{"formula": "O2 Si1", "sg": "Cc, No. 9", "case": "fluorine-on-oxygen substitution (F_O), 4a site at (0.44, 0.44, 0.02)", "xc": "r2SCAN with HSE06 band edges", "transition level ε(+/0) measured from the VBM [eV]": 4.82, "transition level ε(+/0) measured down from the CBM [eV]": 2.67, "transition level ε(0/-) measured from the VBM [eV]": 5.08, "transition level ε(0/-) measured down from the CBM [eV]": 2.41}
{"formula": "hexagonal La2O3", "case": "germanium–fluorine complex (Ge_La–F_O)", "xc": "PBE0", "transition level ε(2+/0) measured from the VBM [eV]": 3.71}
{"formula": "Ba2InGaO5", "sg": "Imma", "case": "O vacancy, site 8g at 0.25 0.01 0.25", "xc": "r2SCAN with HSE06 band edges", "remark": "further charges may be stable", "transition level ε(2+/+) measured from the VBM [eV]": 1.94, "transition level ε(2+/+) measured down from the CBM [eV]": 0.96, "transition level ε(+/0) measured from the VBM [eV]": 2.20, "transition level ε(+/0) measured down from the CBM [eV]": 0.71}
{"formula": "Al2 Ba1 Te4", "sg": "P4/nbm, No. 125", "case": "tellurium antisite on the aluminum site (Te_Al), 2d site at (0.75, 0.25, 0.5)", "xc": "r2SCAN+rVV10 with HSE06 band edges", "transition level ε(-/2-) measured from the VBM [eV]": 1.95, "transition level ε(-/2-) measured down from the CBM [eV]": 0.30}
{"formula": "bixbyite Sc2O3", "case": "nitrogen–fluorine complex (N_O–F_O)", "xc": "HSE06", "remark": "the host may rearrange around F_O–N_O(+5)", "transition level ε(5+/3+) measured from the VBM [eV]": 0.98, "transition level ε(5+/3+) measured down from the CBM [eV]": 4.72}
{"formula": "Mg1 O6 Pt1 Sr3", "sg": "R-3c, No. 167", "case": "oxygen interstitial (O_i)", "xc": "r2SCAN with HSE06 band edges", "remark": "further charges may be stable", "transition level ε(0/-) measured from the VBM [eV]": 2.15, "transition level ε(0/-) measured down from the CBM [eV]": 2.34, "transition level ε(-/2-) measured from the VBM [eV]": 2.54, "transition level ε(-/2-) measured down from the CBM [eV]": 1.96}
{"formula": "Cd2 Na14 O9", "sg": "P-3, No. 147", "case": "cobalt-on-cadmium substitution (Co_Cd)", "xc": "r2SCAN with HSE06 band edges", "transition level ε(2+/+) measured from the VBM [eV]": 0.67, "transition level ε(2+/+) measured down from the CBM [eV]": 2.21, "transition level ε(+/0) measured from the VBM [eV]": 2.06, "transition level ε(+/0) measured down from the CBM [eV]": 0.83}
{"formula": "4H-SiC", "sg": "P6_3mc, No. 186", "case": "beryllium–arsenic complex (Be_Si–As_Si)", "xc": "HSE06", "remark": "at or just beyond a band edge in HSE06", "transition level ε(+/0) measured from the VBM [eV]": -0.08, "transition level ε(+/0) measured down from the CBM [eV]": 3.22}